Q: What does LAK with a full core hole on r2SCAN geometries give for an O atom (of a hydroxyl; neighbours In at 2.15 Å (which has 6 O), In at 2.25 Å (6 O), In at 2.51 Å (6 O); H at 0.991 Å; 0.99 Å from the defect) at interstitial H (charge +1; as a hydroxyl; nearest metals In at 2.5 Å, In at 2.7 Å, Ga at 2.7 Å, Ga at 2.9 Å and In at 3.1 Å) in glassy InGaZnO4 (broadening of 1 eV, energy axis shifted so the ZnO peak matches experiment) (remark: such values missed their lab check; a learned potential made the glass)?
A: The X-ray absorption onset E_onset at the O K edge (0.25 Mb criterion) is 533.59 eV, the spectral centroid Ec of the oxygen K-edge absorption in the range 528 to 548 eV is 538.97 eV, the O K-edge XAS peak position (1st of 3 peaks) is 535.3 eV, the energy of the 2nd of 3 maxima in the oxygen K-edge X-ray absorption spectrum is 537.5 eV and the O K-edge XAS peak energy E_peak (3rd of 3) is 539.3 eV.

Task: estimate the r2SCAN with a full core hole result for an O atom (neighbours Ga at 1.89 Å (which has 4 O), Zn at 1.99 Å (4 O), In at 2.07 Å (5 O), Zn at 2.29 Å (5 O)) in amorphous phase of In-Ga-Zn-O with 1:1:2 cation stoichiometry (pristine, quenched model 1, 1 eV broadening, energies calibrated against the measured ZnO peak) (remark: such values missed their lab check; a learned potential made the glass).
Answer: X-ray absorption onset E_onset at the O K edge (0.25 Mb criterion) 531.86 eV, spectral centroid Ec of the oxygen K-edge absorption in the range 528 to 548 eV 538.54 eV, O K-edge XAS peak position (1st of 4 peaks) 533.7 eV, energy of the 2nd of 4 maxima in the oxygen K-edge X-ray absorption spectrum 535.4 eV, O K-edge XAS peak energy E_peak (3rd of 4) 537.2 eV and position of the 4th of 4 absorption peaks at the O K edge 541.6 eV